| Formula | Space group | Functional | Result |
|---|---|---|---|
| Co2In3Y3 | C2/m, no. 12 | r2SCAN | AFM–PM transition temperature T_N 193 K |
| CoLa2NPd | P4/mmm, no. 123 | r2SCAN | AFM–PM transition temperature T_N 181 K; minimum spin-wave velocity 39 km/s |
| LaNi2Pt3 | P6/mmm, no. 191 | r2SCAN | AFM–PM transition temperature T_N 79 K; mean-field critical temperature 91 K; magnon band width 119 meV |
| IrSiV | Pnma, no. 62 | r2SCAN | AFM–PM transition temperature T_N 410 K; mean-field critical temperature 602 K; highest magnon speed 53 km/s; minimum spin-wave velocity 23 km/s |
| C12H12CoN2O6V2 | P-1, no. 2 | r2SCAN+rVV10 | AFM–PM transition temperature T_N 1.0 K |
| LaTi2Ga4 | I4/mmm | r2SCAN | AFM–PM transition temperature T_N 184 K; mean-field critical temperature 358 K; magnon band width 273 meV; minimum spin-wave velocity 13 km/s |
| BiKMn | P4/nmm, no. 129 | r2SCAN | AFM–PM transition temperature T_N 212 K; mean-field critical temperature 681 K; highest magnon speed 24 km/s |
| MnRbSb | P4/nmm, no. 129 | r2SCAN | AFM–PM transition temperature T_N 243 K; highest magnon speed 25 km/s |
| Ca3Mn2N4 | Pnna, no. 52 | r2SCAN | AFM–PM transition temperature T_N 104 K; mean-field critical temperature 550 K; θ_CW -646 K |
| Al6Sc5Ti | Immm, no. 71 | r2SCAN | AFM–PM transition temperature T_N 122 K; mean-field critical temperature 209 K; θ_CW 14 K; magnon band width 228 meV; highest magnon speed 80 km/s |
| AgBiCl6Mn | P-31c, no. 163 | r2SCAN+U+rVV10 | AFM–PM transition temperature T_N 1.2 K |
| Sc4TiZn5 | P4/mmm | r2SCAN | AFM–PM transition temperature T_N 73 K; θ_CW -84 K |